Calculated properties

rVV10 run on GeSn3S7Se in P3m1 finished: shear modulus (Hill average) = 19.34 GPa, Young's modulus (Hill average) = 49.37 GPa, elastic constant C11 = 110.0 GPa, elastic constant C12 = 36.77 GPa, elastic constant C13 = 17.57 GPa